Pd4Se in P-421c, (112) surface
functional: the study of adsorption in HSE06 (starting from r2SCAN's structures)
remark: on one of two sides that nearly tie
adsorption energy E_ads of CH₃ calculated with the HSE06 hybrid functional: 0.93 eV
HSE06 adsorption energy difference E_ads(C) − E_ads(CH₃): 1.48 eV